DFT results

r2SCAN+rVV10 gives orthorhombic Ca3VN3 (001) grown on tetragonal AlInP2 (100) [zincblende (110)] a work of separation of 1.56 J/m², a shortest distance across of 1.90 Å and an interface dipole of -1.61 eV. r2SCAN+rVV10 predicts that trigonal TiSe2 (0001) grown on fcc Cu (111), coincidence cell 4 has a work of separation of 1.26 J/m², a shortest distance across of 2.39 Å and a contact potential of 0.488 eV. r2SCAN+rVV10 predicts that cubic BAs (110) grown on rhombohedral ZnSnF6 (01-12) has a work of separation of 0.604 J/m², a shortest distance across of 1.49 Å and an interface dipole of -1.21 eV. r2SCAN+rVV10 gives cubic InAs (110) grown on hexagonal BN (0001) a work of separation of 0.231 J/m², a shortest distance across of 3.45 Å and an interface dipole of 0.256 eV. r2SCAN+rVV10 predicts that Pnma YCrO3(110) on P42/mnm TiO2(101) has a work of separation of 1.93 J/m², a shortest distance across of 1.89 Å and an interface dipole of -0.871 eV. r2SCAN+rVV10 predicts that I4/mmm Pt2Si(112) on Fm-3m K2O(110), fit 3 (remark: this method failed a lab check: work of separation) has a work of separation of 1.37 J/m². r2SCAN+rVV10 predicts that Pnma MoO3(100) on P4/nmm SnO(001) has a work of separation of 0.743 J/m², a shortest distance across of 2.99 Å and an interface dipole of 2.53 eV. r2SCAN+rVV10 predicts that cubic ErNiSb (110) grown on TiO2 (110) [P42/mnm] has a work of separation of 1.67 J/m², a shortest distance across of 2.08 Å and an interface dipole of -1.07 eV.